{"formula": "V2Nb2CN3", "sg": "#99", "xc": "r2SCAN+rVV10", "density of states within about 0.2 eV of the Fermi level [states/eV per atom]": 0.701}
{"formula": "ZrPt2Ga", "sg": "P63/mmc", "xc": "optB88-vdW", "density of states within about 0.2 eV of the Fermi level [states/eV per atom]": 0.522}